formula, system, theory, remark, E_upright/heaped − E_flat [eV]
Mn5 cluster adsorbed on clean TaC(100), unreacted with the surface, RPBE, the same calculation in r2SCAN+rVV10 missed its lab check, -0.28
cluster of 5 Sb atoms on adsorbate-free Si(100) in the p(2×2) buckled-dimer reconstruction, unreacted with the surface, r2SCAN+rVV10, this method missed its lab check, 0.63